Calculated properties

Within SevenNet-l3i5 (machine-learned potential), a neutral zirconium-on-palladium antisite in Zr2Nb2Pd (I4/mmm) (25-atom supercell, referenced to the pure elements) is found to have a defect formation energy of 2.37 eV.

A 2D form of InGaSe3 (P21/m) (4 ML) was studied in LDA, where its conduction band minimum below the vacuum level equals 5.23 eV.